DFT results

We ran PBE on tetragonal Co2PtPd intermetallic (P4mm) ((110)-plane biaxial strain: -3.6%) and found that its magnetization M is 1.1 Bohr magnetons per atom.

We ran LDA on hexagonal Pd6Ge2Si (P-62m) (ordered P-62m structure with 42% unlike-atom pairs) and found that its electronic DOS in a window of about ±0.4 eV centered on the Fermi energy is 0.234 states/eV per atom.

We ran LDA on hexagonal gold indium telluride AuInTe2 (P-6m2) (at a pressure of 1 GPa) and found that its a is 4.591 angstrom, its length of lattice vector c is 20.96 angstrom, its density is 7.381 g/cm³, its ⟨d_NN⟩ is 2.743 angstrom, its shortest Au–neighbor distance in the first coordination shell is 2.651 angstrom and its distance from gold to the furthest atom in its first coordination sphere is 2.888 angstrom.

We ran PBE on trigonal Zn8S7Se (P3m1) ((0001)-plane biaxial strain: -0.75%) and found that its strain-induced change in total energy is 1.322 meV per atom and its average of the two in-plane principal stresses (tension taken as positive) is -1.097 GPa.

When Ga5P2Bi3 (Imm2) (-3% biaxial strain in the (100) plane) is calculated with PBE, the strain-induced change in total energy is 15.79 meV per atom and the average of the two in-plane principal stresses (tension taken as positive) is -3.004 GPa.

We ran PBEsol on IrFe3 (Cmmm) (at 4 GPa) and found that its atomic volume is 12 Å3/atom.

When tetragonal hafnium vanadium oxide HfVO4 (I-4m2) is calculated with CHGNet 0.3.0 (machine-learned potential), the lowest zone-centre optic mode frequency (negative when imaginary) is -163.8 1/cm.

When monoclinic RbNaH2O2 (Pm) (+3% biaxial (001) strain at constant perpendicular cell length) is calculated with PBE, the ⟨d_NN⟩ is 1.511 angstrom and the shortest Rb–neighbor distance in the first coordination shell is 2.999 angstrom.

We ran rev-vdW-DF2 on rhombohedral PbGeBiAs (R3m) ((10-10)-plane biaxial strain: -1.5%) and found that its atomic volume is 28 Å3/atom.

When monoclinic SnGeO3 (C2/m) ((001)-plane biaxial strain: +1.5%) is calculated with rev-vdW-DF2, the electron effective mass is 0.44 m₀.

We ran GW (G0W0 from PBE) on cubic CsPbBr3 (Pm-3m) and found that its calculated smallest valence-to-conduction band gap at the same k-point is 2.419 eV.

We ran PBEsol on hexagonal CaCdPb intermetallic (P-62m) (ε_[1-100] = +2%, uniaxial) and found that its mean lateral strain ε_lat is -0.585 %.

When a sheet of vanadium(III) oxybromide (VOBr) (cell parameters taken from TiOBr) is calculated with r2SCAN, the calculated band gap is 0.3 eV.

We ran PET-OMat-S (machine-learned potential) on Ga3PAsSb (Cm) and found that its bulk modulus B is 57 GPa.

We ran HSE06@PBE on Pb2ZrSnO6 (Fm-3m) (at 7.5 GPa) and found that its calculated smallest valence-to-conduction band gap at the same k-point is 3.668 eV.

We ran PBE on cubic MgCuSn intermetallic (F-43m) and found that its E_form is -0.2 eV atom⁻¹.

When YCd2Si2 (P-3m1) is calculated with PET-OMat-S (machine-learned potential), the C44 is 21.77 GPa.

When tetragonal LaRh2InSn intermetallic (I4mm) is calculated with MACE-MPA-0 (machine-learned potential), the atomic volume is 23 Å3/atom.

We ran PBEsol on cubic gallium aluminum nitride GaAl3N4 (P-43m) (at a pressure of 16 GPa) and found that its ε(0) is 8.

When orthorhombic cesium iron titanium fluoride CsFeTiF6 (Imma) is calculated with PBE+U, the atomic volume is 17 Å3/atom.

We ran r2SCAN on a sheet of AuHO2 (uniaxially strained by +1.5% along a shortest lattice vector) (remark: doubtful) and found that its EA is 5.2 eV.

We ran GLLB-SC on SiO2 (Ima2) (+1.6% biaxial strain in the (001) plane) (remark: doubtful) and found that its hole effective mass (harmonic mean over directions) is 7.423 m₀.

When triclinic Na5H7Se4O18 (P-1) is calculated with HSE06@PBE, the calculated band gap is 5.6 eV.

We ran rSCAN on trigonal PbGeSi4 (P3m1) and found that its calculated band gap is 0.0 eV.